According to r²SCAN and r²SCAN+rVV10, PdPS (Pbcn) has a static dielectric constant of 13.
According to r²SCAN + spin-orbit coupling, holes in NaLaTiO4 (P4/nmm) (remark: The holes are so heavy that they may hop rather than move in bands, which the calculation assumes) has a highest power factor over relaxation time (300 K) of 16 ×10¹⁰ W/(m K² s), a highest power factor over relaxation time (600 K) of 28 ×10¹⁰ W/(m K² s) and a highest power factor over relaxation time (900 K) of 39 ×10¹⁰ W/(m K² s).
At the DFT-r2SCAN level, LiBeN (P2$_1$/c) shows a mean phonon frequency (Li) of 419 cm-1, a mean phonon frequency (Be) of 672 cm-1 and a mean phonon frequency (N) of 551 cm-1.
According to DFT-r2SCAN, Y$_3$BiO$_3$ (C2/m) has a strongest infrared line of 355 cm-1, a strongest infrared line's intensity of 2281 km/mol, a total infrared intensity of 8205 km/mol and a highest polar longitudinal frequency of 576 cm-1.